r²SCAN predicts that Si substituting for Co at the Σ9 (221)[1-10] symmetric tilt grain boundary in fluorite CoSi2 (boundary loaded with 0.79 solute atoms per nm²) (remark: not checked against measurements) has a minimum E_seg with respect to an equivalent bulk CoSi2 site (negative if bound) of -0.22 eV.